Calculated properties

When Pd4Pt5 (I4/mmm) is calculated with r2SCAN+rVV10, from the Fermi surface, the average plasma frequency ωp is 6.70 eV.
When Zr2V3Ni (P63/mmc) is calculated with r2SCAN, from the Fermi surface, the average plasma frequency ωp is 2.50 eV.
We ran r2SCAN, from the Fermi surface on the strontium indium nitride Sr4In2N (No. 141) and found that its average plasma frequency ωp is 2.05 eV.
When the scandium cadmium nitride Sc2CdN (No. 63) is calculated with r2SCAN, from the Fermi surface, the average plasma frequency ωp is 2.68 eV.
When the strontium bismuth oxide Sr7Bi3O2 (No. 139) is calculated with r2SCAN, from the Fermi surface, the average plasma frequency ωp is 1.94 eV.
When Sb4AsTe7 (P-3m1) is calculated with r2SCAN, from the Fermi surface, the average plasma frequency ωp is 2.51 eV.
When L12 Mg3In (No. 221) is calculated with r2SCAN, from the Fermi surface, the average plasma frequency ωp is 7.79 eV.
We ran r2SCAN, from the Fermi surface on intermetallic SrCu2Ga (No. 225) and found that its average plasma frequency ωp is 5.84 eV.
When intermetallic HoPdAl (No. 62) is calculated with r2SCAN, from the Fermi surface, the average plasma frequency ωp is 3.64 eV.
When the titanium niobium boride TiNbB2 (No. 38) is calculated with r2SCAN, from the Fermi surface, the average plasma frequency ωp is 4.76 eV.
When the zirconium sulfide ZrS (No. 129) is calculated with r2SCAN, from the Fermi surface, the average plasma frequency ωp is 5.88 eV.
We ran r2SCAN, from the Fermi surface on Bi3MgO7 (Pnma) and found that its average plasma frequency ωp is 1.66 eV.
When the rhodium selenide Rh2Se3 (No. 166) is calculated with r2SCAN+rVV10, from the Fermi surface, the average plasma frequency ωp is 2.71 eV.
We ran r2SCAN+rVV10, from the Fermi surface on CaMo6S8 (R-3) and found that its average plasma frequency ωp is 1.60 eV.
When intermetallic AgBi3 (No. 44) is calculated with r2SCAN+rVV10, from the Fermi surface, the average plasma frequency ωp is 5.93 eV.
When the tantalum niobium carbide Ta4Nb2C5 (No. 12) is calculated with r2SCAN, from the Fermi surface, the average plasma frequency ωp is 3.82 eV.